Simulation summary

Ge₂P₂S₆ (P2₁/c)
functional: r2SCAN
modulus of rigidity: 13.4 GPa
Young's modulus: 32.9 GPa
Poisson's ratio ν: 0.23
density: 2.87 g cm⁻³
bulk modulus −V(∂P/∂V): 17.4 GPa
AU: 3.6

Cu₂GaLaSi (P4/nmm)
functional: r2SCAN
modulus of rigidity: 62.2 GPa
Young's modulus: 156 GPa
Poisson's ratio ν: 0.25
density: 6.87 g cm⁻³
bulk modulus −V(∂P/∂V): 104 GPa
AU: 0.40

MgAuP (P3m1)
functional: r2SCAN
modulus of rigidity: 19.1 GPa
Young's modulus: 52.9 GPa
Poisson's ratio ν: 0.38
density: 6.94 g cm⁻³
bulk modulus −V(∂P/∂V): 74.9 GPa
AU: 4.8

CoAgAl2 (P4/mmm)
functional: r2SCAN
modulus of rigidity: 67.5 GPa
Young's modulus: 174 GPa
Poisson's ratio ν: 0.29
density: 6.65 g cm⁻³
bulk modulus −V(∂P/∂V): 133 GPa
AU: 1.0

hexagonal In₂S₄Zn (P6₃mc)
functional: r²SCAN+rVV10
modulus of rigidity: 20.8 GPa
Young's modulus: 55.1 GPa
Poisson's ratio ν: 0.32
density: 4.42 g cm⁻³
bulk modulus −V(∂P/∂V): 49.2 GPa
AU: 1.2
lab value: In2S4Zn ((III)a layered polytype, R3m): density = 4.38 g/cm³

C₇H₇IO₂ (P2₁)
functional: r²SCAN+rVV10
modulus of rigidity: 5.6 GPa
Young's modulus: 14.2 GPa
Poisson's ratio ν: 0.27
density: 2.28 g cm⁻³
bulk modulus −V(∂P/∂V): 9.7 GPa
AU: 2.4

C24H26N4 (P-1)
functional: r²SCAN+rVV10
modulus of rigidity: 4.7 GPa
Young's modulus: 12.4 GPa
Poisson's ratio ν: 0.33
density: 1.27 g cm⁻³
bulk modulus −V(∂P/∂V): 11.2 GPa
AU: 4.7

Al₄C₆Zr₃ (R-3m)
functional: r2SCAN
modulus of rigidity: 143 GPa
Young's modulus: 346 GPa
Poisson's ratio ν: 0.21
density: 4.76 g cm⁻³
bulk modulus −V(∂P/∂V): 199 GPa
AU: 0.03